Simulation summary

| Formula | Space group | Functional | Largest site-resolved magnetic moment [Bohr magnetons] | net magnetization [T] | Ferromagnetic stabilization energy relative to the lowest competing magnetic order [meV per magnetic atom] |
|---|---|---|---|---|---|
| SrNi3O6 | No. 63 | r2SCAN | 1.60 | 0.00 | -7 |